Task: estimate the transition-state theory on r2SCAN+rVV10 result for an individual Fe atom on the (100) surface of Ag (remark: this method missed its lab check on barriers).
Answer: single-path hopping rate in the most favourable direction at 25 °C 220 s⁻¹, single-path hopping rate in the most favourable direction at 100 °C 25000 s⁻¹, single-path hopping rate in the most favourable direction at 250 °C 5.7e+06 s⁻¹ and single-path hopping rate in the most favourable direction at 400 °C 1.2e+08 s⁻¹

Q: What does transition-state theory on PBEsol with r2SCAN+rVV10's prefactor give for an individual Os atom on the (110) surface of Mo (remark: the same calculation in r2SCAN+rVV10 missed its lab check on barriers)?
A: The single-path hopping rate in the most favourable direction at 25 °C is 0.0026 s⁻¹, the single-path hopping rate in the most favourable direction at 100 °C is 2.3 s⁻¹, the single-path hopping rate in the most favourable direction at 250 °C is 5500 s⁻¹ and the single-path hopping rate in the most favourable direction at 400 °C is 400000 s⁻¹.